Computed values

compound & symmetry & theory & E$_{RPA}$(compound) − E$_{RPA}$(competing phases) [meV atom⁻¹] \\
\hline
LaPt2B2C & I4/mmm & the RPA on the rivals' mixture (on r2SCAN's orbitals) & 25 \\
Hg3BeS4 & I-42m & the RPA on the rivals' mixture (on r2SCAN's orbitals) & 50 \\
PdSb$_{2}$Tb & P4/nmm & the RPA on the rivals' mixture (on r2SCAN's orbitals) & 47 \\
CsF$_{6}$LaPb & Imm2 & the RPA on the rivals' mixture (on r2SCAN's orbitals) & 49 \\
SiTa$_{2}$V$_{3}$ & P6$_{3}$/mmc & the RPA on the rivals' mixture (on r2SCAN's orbitals) & 47 \\
Sn4Se4I & I4/m & the RPA on the rivals' mixture (on r2SCAN's orbitals) & 72 \\
BiSe$_{2}$Y$_{3}$ & P$\bar{3}$m1 & the RPA on the rivals' mixture (on r2SCAN's orbitals) & 12 \\
GeSiTi & Cmcm & the RPA on the rivals' mixture (on r2SCAN's orbitals) & 28 \\